We ran r2SCAN+rVV10 shifted to the HSE06 gap on CsSb<sub>4</sub>O<sub>6</sub>I in P6/mmm and found that its threshold energy for direct absorption of 1 per micrometer is 3.87 eV, its calculated absorption onset relative to the band gap is 0.57 eV, its threshold energy for direct absorption of 10 per micrometer is 3.92 eV, its direct contribution to the absorption coefficient at 589 nm is 0.00 per μm and its maximum theoretical PV efficiency for a 0.5-micrometer-thick absorber (direct absorption only) is 0.2 %.

We ran r2SCAN shifted to the HSE06 gap on CsK<sub>2</sub>AsF<sub>6</sub> in P2<sub>1</sub>/c and found that its threshold energy for direct absorption of 1 per micrometer is 5.79 eV, its calculated absorption onset relative to the band gap is 0.00 eV, its threshold energy for direct absorption of 10 per micrometer is 5.86 eV, its direct contribution to the absorption coefficient at 589 nm is 0.00 per μm and its maximum theoretical PV efficiency for a 0.5-micrometer-thick absorber (direct absorption only) is 0.0 %.

We ran r2SCAN+rVV10 shifted to the HSE06 gap on CH<sub>7</sub>ClCuN<sub>2</sub>O<sub>6</sub> in Pnma and found that its threshold energy for direct absorption of 1 per micrometer is 4.24 eV, its calculated absorption onset relative to the band gap is 0.11 eV, its threshold energy for direct absorption of 10 per micrometer is 4.25 eV, its direct contribution to the absorption coefficient at 589 nm is 0.00 per μm and its maximum theoretical PV efficiency for a 0.5-micrometer-thick absorber (direct absorption only) is 0.0 %.

When CsGaHP<sub>3</sub>O<sub>10</sub> in C2 is calculated with r2SCAN shifted to the HSE06 gap, the threshold energy for direct absorption of 1 per micrometer is 7.82 eV, the calculated absorption onset relative to the band gap is 0.95 eV, the threshold energy for direct absorption of 10 per micrometer is 8.79 eV, the direct contribution to the absorption coefficient at 589 nm is 0.00 per μm and the maximum theoretical PV efficiency for a 0.5-micrometer-thick absorber (direct absorption only) is 0.0 %.

When TlMn<sub>2</sub>Cl<sub>5</sub> in Cmcm is calculated with r2SCAN+U+rVV10 shifted to the HSE06 gap, the threshold energy for direct absorption of 1 per micrometer is 5.06 eV, the calculated absorption onset relative to the band gap is 0.16 eV, the threshold energy for direct absorption of 10 per micrometer is 5.40 eV, the direct contribution to the absorption coefficient at 589 nm is 0.00 per μm and the maximum theoretical PV efficiency for a 0.5-micrometer-thick absorber (direct absorption only) is 0.0 %.

When C<sub>28</sub>H<sub>18</sub>Br<sub>4</sub>CoF<sub>2</sub>N<sub>2</sub>O<sub>2</sub> in C2 is calculated with r2SCAN+rVV10 shifted to the HSE06 gap, the threshold energy for direct absorption of 1 per micrometer is 3.13 eV, the calculated absorption onset relative to the band gap is 0.15 eV, the threshold energy for direct absorption of 10 per micrometer is 4.12 eV, the direct contribution to the absorption coefficient at 589 nm is 0.00 per μm and the maximum theoretical PV efficiency for a 0.5-micrometer-thick absorber (direct absorption only) is 1.1 %.

We ran r2SCAN shifted to the HSE06 gap on Li<sub>3</sub>Ca<sub>2</sub>OsO<sub>6</sub> in C2/m and found that its threshold energy for direct absorption of 1 per micrometer is 3.03 eV, its calculated absorption onset relative to the band gap is 0.07 eV, its threshold energy for direct absorption of 10 per micrometer is 3.21 eV, its direct contribution to the absorption coefficient at 589 nm is 0.00 per μm and its maximum theoretical PV efficiency for a 0.5-micrometer-thick absorber (direct absorption only) is 3.1 %.

When LiNiScF<sub>6</sub> in P4<sub>2</sub>nm is calculated with r2SCAN+U shifted to the HSE06 gap, the threshold energy for direct absorption of 1 per micrometer is 6.64 eV, the calculated absorption onset relative to the band gap is 0.23 eV, the threshold energy for direct absorption of 10 per micrometer is 7.50 eV, the direct contribution to the absorption coefficient at 589 nm is 0.00 per μm and the maximum theoretical PV efficiency for a 0.5-micrometer-thick absorber (direct absorption only) is 0.0 %.

When RbPdRhF6 in Imma is calculated with r2SCAN shifted to the HSE06 gap, the threshold energy for direct absorption of 1 per micrometer is 3.24 eV, the calculated absorption onset relative to the band gap is 0.11 eV, the threshold energy for direct absorption of 10 per micrometer is 3.78 eV, the direct contribution to the absorption coefficient at 589 nm is 0.00 per μm and the maximum theoretical PV efficiency for a 0.5-micrometer-thick absorber (direct absorption only) is 2.4 %.

We ran r2SCAN+U+rVV10 shifted to the HSE06 gap on iron(III) oxychloride in Pmmn and found that its threshold energy for direct absorption of 1 per micrometer is 3.28 eV, its calculated absorption onset relative to the band gap is 0.35 eV, its threshold energy for direct absorption of 10 per micrometer is 3.46 eV, its direct contribution to the absorption coefficient at 589 nm is 0.00 per μm and its maximum theoretical PV efficiency for a 0.5-micrometer-thick absorber (direct absorption only) is 3.1 %.

When Na<sub>3</sub>LiP<sub>2</sub>O<sub>7</sub> in C222<sub>1</sub> is calculated with r2SCAN shifted to the HSE06 gap, the threshold energy for direct absorption of 1 per micrometer is 8.15 eV, the calculated absorption onset relative to the band gap is 1.22 eV, the threshold energy for direct absorption of 10 per micrometer is 8.64 eV, the direct contribution to the absorption coefficient at 589 nm is 0.00 per μm and the maximum theoretical PV efficiency for a 0.5-micrometer-thick absorber (direct absorption only) is 0.0 %.

When hafnium diphosphate in P2<sub>1</sub>/c is calculated with r2SCAN shifted to the HSE06 gap, the threshold energy for direct absorption of 1 per micrometer is 7.32 eV, the calculated absorption onset relative to the band gap is 0.20 eV, the threshold energy for direct absorption of 10 per micrometer is 7.60 eV, the direct contribution to the absorption coefficient at 589 nm is 0.00 per μm and the maximum theoretical PV efficiency for a 0.5-micrometer-thick absorber (direct absorption only) is 0.0 %.

When PbMg(CO<sub>3</sub>)<sub>2</sub> in R-3 is calculated with r2SCAN shifted to the HSE06 gap + SOC, the threshold energy for direct absorption of 1 per micrometer is 5.29 eV, the calculated absorption onset relative to the band gap is 0.10 eV, the threshold energy for direct absorption of 10 per micrometer is 5.29 eV, the direct contribution to the absorption coefficient at 589 nm is 0.00 per μm and the maximum theoretical PV efficiency for a 0.5-micrometer-thick absorber (direct absorption only) is 0.0 %.

When C<sub>2</sub>H<sub>5</sub>CuO<sub>4</sub>P in P2<sub>1</sub>/c is calculated with r2SCAN+rVV10 shifted to the HSE06 gap, the threshold energy for direct absorption of 1 per micrometer is 4.27 eV, the calculated absorption onset relative to the band gap is 0.06 eV, the threshold energy for direct absorption of 10 per micrometer is 4.84 eV, the direct contribution to the absorption coefficient at 589 nm is 0.00 per μm and the maximum theoretical PV efficiency for a 0.5-micrometer-thick absorber (direct absorption only) is 0.0 %.

When K<sub>3</sub>Li<sub>2</sub>VF<sub>8</sub> in P-3m1 is calculated with r2SCAN+U shifted to the HSE06 gap, the threshold energy for direct absorption of 1 per micrometer is 5.71 eV, the calculated absorption onset relative to the band gap is 2.09 eV, the threshold energy for direct absorption of 10 per micrometer is 7.80 eV, the direct contribution to the absorption coefficient at 589 nm is 0.00 per μm and the maximum theoretical PV efficiency for a 0.5-micrometer-thick absorber (direct absorption only) is 0.1 %.

When digallium trisulfide in P2<sub>1</sub>/c is calculated with r2SCAN shifted to the HSE06 gap, the threshold energy for direct absorption of 1 per micrometer is 3.67 eV, the calculated absorption onset relative to the band gap is 0.18 eV, the threshold energy for direct absorption of 10 per micrometer is 4.08 eV, the direct contribution to the absorption coefficient at 589 nm is 0.00 per μm and the maximum theoretical PV efficiency for a 0.5-micrometer-thick absorber (direct absorption only) is 0.7 %.

When Fr<sub>2</sub>MoF<sub>5</sub> in P4/mmm is calculated with r2SCAN+U shifted to the HSE06 gap, the threshold energy for direct absorption of 1 per micrometer is 4.87 eV, the calculated absorption onset relative to the band gap is 1.25 eV, the threshold energy for direct absorption of 10 per micrometer is 4.91 eV, the direct contribution to the absorption coefficient at 589 nm is 0.00 per μm and the maximum theoretical PV efficiency for a 0.5-micrometer-thick absorber (direct absorption only) is 0.0 %.

When BiCrO3 in R3c is calculated with r2SCAN+U shifted to the HSE06 gap, the threshold energy for direct absorption of 1 per micrometer is 3.84 eV, the calculated absorption onset relative to the band gap is 0.39 eV, the threshold energy for direct absorption of 10 per micrometer is 4.09 eV, the direct contribution to the absorption coefficient at 589 nm is 0.00 per μm and the maximum theoretical PV efficiency for a 0.5-micrometer-thick absorber (direct absorption only) is 0.2 %.

We ran r2SCAN+rVV10 shifted to the HSE06 gap on BiTiAsO<sub>5</sub> in P-1 and found that its threshold energy for direct absorption of 1 per micrometer is 3.82 eV, its calculated absorption onset relative to the band gap is 0.41 eV, its threshold energy for direct absorption of 10 per micrometer is 4.19 eV, its direct contribution to the absorption coefficient at 589 nm is 0.00 per μm and its maximum theoretical PV efficiency for a 0.5-micrometer-thick absorber (direct absorption only) is 0.3 %.

When C<sub>2</sub>H<sub>4</sub>Li<sub>2</sub>N<sub>2</sub>O<sub>6</sub>S in P2<sub>1</sub>/c is calculated with r2SCAN+rVV10 shifted to the HSE06 gap, the threshold energy for direct absorption of 1 per micrometer is 4.97 eV, the calculated absorption onset relative to the band gap is 0.06 eV, the threshold energy for direct absorption of 10 per micrometer is 5.21 eV, the direct contribution to the absorption coefficient at 589 nm is 0.00 per μm and the maximum theoretical PV efficiency for a 0.5-micrometer-thick absorber (direct absorption only) is 0.0 %.

When MgCdSnF6 in P312 is calculated with r2SCAN shifted to the HSE06 gap, the threshold energy for direct absorption of 1 per micrometer is 4.68 eV, the calculated absorption onset relative to the band gap is 0.26 eV, the threshold energy for direct absorption of 10 per micrometer is 5.06 eV, the direct contribution to the absorption coefficient at 589 nm is 0.00 per μm and the maximum theoretical PV efficiency for a 0.5-micrometer-thick absorber (direct absorption only) is 0.0 %.

We ran r2SCAN shifted to the HSE06 gap on Na<sub>2</sub>BaThF<sub>8</sub> in C2 and found that its threshold energy for direct absorption of 1 per micrometer is 9.08 eV, its calculated absorption onset relative to the band gap is 0.16 eV, its threshold energy for direct absorption of 10 per micrometer is 9.32 eV, its direct contribution to the absorption coefficient at 589 nm is 0.00 per μm and its maximum theoretical PV efficiency for a 0.5-micrometer-thick absorber (direct absorption only) is 0.0 %.

We ran r2SCAN+U shifted to the HSE06 gap on BaZnNiF7 in P21/c and found that its threshold energy for direct absorption of 1 per micrometer is 2.97 eV, its calculated absorption onset relative to the band gap is 0.03 eV, its threshold energy for direct absorption of 10 per micrometer is 3.17 eV, its direct contribution to the absorption coefficient at 589 nm is 0.00 per μm and its maximum theoretical PV efficiency for a 0.5-micrometer-thick absorber (direct absorption only) is 4.8 %.

When Cs<sub>2</sub>NaHoI<sub>6</sub> in I4/m is calculated with r2SCAN+rVV10 shifted to the HSE06 gap (remark: 4f levels left out), the threshold energy for direct absorption of 1 per micrometer is 4.55 eV, the calculated absorption onset relative to the band gap is 0.10 eV, the threshold energy for direct absorption of 10 per micrometer is 4.69 eV, the direct contribution to the absorption coefficient at 589 nm is 0.00 per μm and the maximum theoretical PV efficiency for a 0.5-micrometer-thick absorber (direct absorption only) is 0.0 %.

When LiAgMgF<sub>4</sub> in Imma is calculated with r2SCAN shifted to the HSE06 gap, the threshold energy for direct absorption of 1 per micrometer is 4.94 eV, the calculated absorption onset relative to the band gap is 0.69 eV, the threshold energy for direct absorption of 10 per micrometer is 7.58 eV, the direct contribution to the absorption coefficient at 589 nm is 0.00 per μm and the maximum theoretical PV efficiency for a 0.5-micrometer-thick absorber (direct absorption only) is 0.0 %.

When CaCrSi4O10 in P4/ncc is calculated with r2SCAN+U shifted to the HSE06 gap, the threshold energy for direct absorption of 1 per micrometer is 5.01 eV, the calculated absorption onset relative to the band gap is 0.56 eV, the threshold energy for direct absorption of 10 per micrometer is 5.95 eV, the direct contribution to the absorption coefficient at 589 nm is 0.00 per μm and the maximum theoretical PV efficiency for a 0.5-micrometer-thick absorber (direct absorption only) is 0.0 %.

We ran r2SCAN shifted to the HSE06 gap + SOC on Pa<sub>2</sub>O<sub>5</sub>H<sub>2</sub> in Cmmm and found that its threshold energy for direct absorption of 1 per micrometer is 4.47 eV, its calculated absorption onset relative to the band gap is 0.65 eV, its threshold energy for direct absorption of 10 per micrometer is 5.24 eV, its direct contribution to the absorption coefficient at 589 nm is 0.00 per μm and its maximum theoretical PV efficiency for a 0.5-micrometer-thick absorber (direct absorption only) is 0.0 %.

We ran r2SCAN+rVV10 shifted to the HSE06 gap on Sr(XeF<sub>2</sub>)<sub>3</sub>(PF<sub>6</sub>)<sub>2</sub> in C2/m and found that its threshold energy for direct absorption of 1 per micrometer is 5.31 eV, its calculated absorption onset relative to the band gap is 0.28 eV, its threshold energy for direct absorption of 10 per micrometer is 6.76 eV, its direct contribution to the absorption coefficient at 589 nm is 0.00 per μm and its maximum theoretical PV efficiency for a 0.5-micrometer-thick absorber (direct absorption only) is 0.0 %.

When TlFe(SeO4)2 in R-3 is calculated with r2SCAN+U shifted to the HSE06 gap, the threshold energy for direct absorption of 1 per micrometer is 3.29 eV, the calculated absorption onset relative to the band gap is 0.02 eV, the threshold energy for direct absorption of 10 per micrometer is 4.05 eV, the direct contribution to the absorption coefficient at 589 nm is 0.00 per μm and the maximum theoretical PV efficiency for a 0.5-micrometer-thick absorber (direct absorption only) is 2.0 %.

When dilead silicate in P-1 is calculated with r2SCAN shifted to the HSE06 gap, the threshold energy for direct absorption of 1 per micrometer is 4.12 eV, the calculated absorption onset relative to the band gap is 0.49 eV, the threshold energy for direct absorption of 10 per micrometer is 4.35 eV, the direct contribution to the absorption coefficient at 589 nm is 0.00 per μm and the maximum theoretical PV efficiency for a 0.5-micrometer-thick absorber (direct absorption only) is 0.1 %.

We ran r2SCAN shifted to the HSE06 gap + SOC on CsBi(CO<sub>3</sub>)<sub>2</sub> in C2/c and found that its threshold energy for direct absorption of 1 per micrometer is 4.93 eV, its calculated absorption onset relative to the band gap is 0.04 eV, its threshold energy for direct absorption of 10 per micrometer is 5.02 eV, its direct contribution to the absorption coefficient at 589 nm is 0.00 per μm and its maximum theoretical PV efficiency for a 0.5-micrometer-thick absorber (direct absorption only) is 0.0 %.

We ran r2SCAN shifted to the HSE06 gap on CsNa(SH)2 in I4/m and found that its threshold energy for direct absorption of 1 per micrometer is 4.75 eV, its calculated absorption onset relative to the band gap is 0.35 eV, its threshold energy for direct absorption of 10 per micrometer is 5.37 eV, its direct contribution to the absorption coefficient at 589 nm is 0.00 per μm and its maximum theoretical PV efficiency for a 0.5-micrometer-thick absorber (direct absorption only) is 0.0 %.